Computed values

## tetragonal Fe2InS2 (I4/mmm, #139)
SevenNet-0 (machine-learned potential) results
ΔE_f: -0.34 eV/atom

## monoclinic Ba2Ca2SSeTe2 (Pm, #6), (1+1) SL
r²SCAN results
ΔE_f: -2.15 eV/atom

## monoclinic GePd2SiTi2 (P2_1/m, #11), (2+2) SL
PET-OMat-S (machine-learned potential) results
ΔE_f: -0.77 eV/atom

## rhombohedral CsI3Sn (R3m, #160)
PET-OMat-S (machine-learned potential) results
ΔE_f: -1.08 eV/atom

## monoclinic Li2S3Si (Cc, #9)
LDA results
remark: doubtful: it includes the strain energy of another functional's geometry
ΔE_f: -1.16 eV/atom

## Zr8NiPtAlGa (P4), 2 + 2 superlattice
HSE06 results
ΔE_f: -0.49 eV/atom

## hexagonal AgAlGaHgO4 (P-6m2, #187), (2+2) SL
r²SCAN results
ΔE_f: -1.75 eV/atom

## tetragonal Fe8HfTiZn2 (P-4m2, #115), (1+1) SL
SevenNet-l3i5 (machine-learned potential) results
ΔE_f: -0.20 eV/atom